An O atom (neighbours Zn at 2.03 Å (which has 4 O), In at 2.07 Å (5 O), In at 2.12 Å (5 O), In at 2.42 Å (4 O); 4.47 Å from the defect) at an O vacancy holding one H (charge 0; as H on metal; the missing O was bonded to 1 In, 1 Ga and 1 Zn; nearest metals Ga at 1.7 Å, Zn at 2.2 Å, In at 2.6 Å, Zn at 3.1 Å and Zn at 3.5 Å) in low-density amorphous InGaZnO₄ (5.53 g/cm³) was studied in HSE06 on r2SCAN geometries (remark: not checked against measurements; a learned potential made the glass; this form is never the stable one in HSE06), where its Fermi contact coupling A_iso of ¹⁷O equals -99.0 MHz, its smallest-magnitude principal component of the oxygen-17 hyperfine interaction equals -88.0 MHz, its ¹⁷O hyperfine principal value (intermediate in magnitude) equals -89.0 MHz and its ¹⁷O hyperfine principal value (largest in magnitude) equals -122 MHz.